Computed values

[r²SCAN+rVV10 with PBEsol's Born charges and ε∞] PbTiO3 crystallized in a perovskite lattice, (110) film at +2% biaxial strain, space group P1, pseudocubic axes a ≤ b, single domain at 0 K and fixed strain (remark: this method missed its lab check; the cell is polar, so this may be a frozen ferroelectric's response; r2SCAN+rVV10 missed a lab check of how strain shifts anatase's soft mode): polarization induced by 1 MV/cm (normal to the film, in the softer sense) = 6.81 μC/cm², energy density stored at 1 MV/cm (normal to the film, in the softer sense) = 3.45 J/cm³
[GGA-PBEsol] bare Mo(110), band of the antisymmetric N-C stretch of CH3 bonded to N (mixed with the rock of CH3 bonded to N; one mode per cell) at the reacting site before the step NMe2* + H* → HNMe2 (earlier: HNMe2 dissociates at a bond to H), 1.1 nm² cell (remark: such values missed their lab check in r2SCAN+rVV10): harmonic wavenumber = 1102 cm-1
[r²SCAN] amorphous InGaZnO_x (In/Ga/Zn molar ratio 1/3/2), O atom (bonded to 2 In and 1 Ga; 2.63 Å from the defect) at an O vacancy (charge +2; the missing O was bonded to 2 Ga; nearest metals Ga at 1.6 Å, Ga at 2.7 Å, Zn at 2.8 Å, Ga at 3.1 Å and In at 3.5 Å) (remark: not checked against measurements; a learned potential made the glass; includes a lasting rearrangement of the glass; without the cell's charged background, about 0.2 eV higher per unit of positive charge; with the core hole its sign may differ): initial-state O 1s binding-energy shift (relative to its element's mean in the defect-free film) = -0.06 eV, initial-state O 1s binding-energy shift (relative to the same atom without the defect) = 0.30 eV
[transition-state theory on PBEsol with r²SCAN+rVV10's prefactor] a single Pt adatom on monolayer 1T-SnS2 (remark: the same calculation in r2SCAN+rVV10 missed its lab check on barriers): rate per path of hopping in the easiest direction (25 °C) = 9.4e-17 s⁻¹, rate per path of hopping in the easiest direction (100 °C) = 5.7e-11 s⁻¹, rate per path of hopping in the easiest direction (250 °C) = 0.00023 s⁻¹, rate per path of hopping in the easiest direction (400 °C) = 1.0 s⁻¹
[r²SCAN] amorphous InZnO_x (In/Zn = 1/2), O atom (neighbours Zn at 1.99 Å (which has 4 O), Zn at 2.01 Å (4 O), Zn at 2.05 Å (4 O), In at 2.17 Å (5 O); 2.59 Å from the defect) at an O vacancy (charge +2; the missing O was bonded to 1 In and 3 Zn; nearest metals Zn at 1.9 Å, Zn at 2.3 Å, In at 2.3 Å, Zn at 2.6 Å and Zn at 2.9 Å) (remark: not checked against measurements; a learned potential made the glass; without the cell's charged background, about 0.2 eV higher per unit of positive charge; with the core hole its sign may differ): initial-state O 1s binding-energy shift (relative to its element's mean in the defect-free film) = 0.64 eV, initial-state O 1s binding-energy shift (relative to the same atom without the defect) = 0.64 eV
[HSE06 ΔSCF on r²SCAN+rVV10 geometries] non-crystalline SiO2 carrying 4.1 OH per nm² of surface, C atom (in C12H28HfO4; bonded to H, O and 2 C; C-O 1.41 Å, C-C 1.52 Å; one of 3 alike) of reacted Hf(OiPr)4 (split into C9H21HfO3 (on O) and C3H7O (on Si)), coverage 0.34 per nm² (remark: not checked against measurements; one small patch, and a learned potential made the glass; the surface is metastable, as it has a lower form; other products may be lower): core-level C 1s binding-energy shift (relative to C bonded to H, O and 2 C in gaseous Hf(OiPr)4) = -0.09 eV
[LAK ΔSCF on r²SCAN geometries] low-density a-InGaZnO4 (ρ = 5.53 g/cm³), In atom (with a share of the trapped electrons; neighbours O at 2.17, 2.22 and 2.22 Å; nearest metal Zn at 3.07 Å; 1.48 Å from the defect) at an O vacancy with one H 2.6 Å away (charge -1; as H on metal; the missing O was bonded to 2 In and 1 Zn; the metals nearest to the vacant site are In at 1.5 Å, In at 1.9 Å, Zn at 3.3 Å, Zn at 3.4 Å and Zn at 3.5 Å) (remark: not checked against measurements; a learned potential made the glass; the structure isn't a minimum in HSE06; metals trap two of the electrons, and in HSE06 such forms are almost never as stable as charge +1; without the cell's charged background, about 0.2 eV higher per unit of positive charge): core-level In 3d binding-energy shift (relative to its element's mean in the defect-free film) = -0.01 eV
[ωB97M-V//ωB97X-D3(BJ)] gas-phase ligand exchange Ti(N(CH3)2)2Cl2 + SiH2Cl2 → Ti(N(CH3)2)Cl3 + SiH2ClN(CH3)2 (remark: not checked against measurements; a lower saddle may exist): transition-state enthalpy at 298 K (relative to the separated reactants, singlet path, step 1 of 2) = 11.2 kJ/mol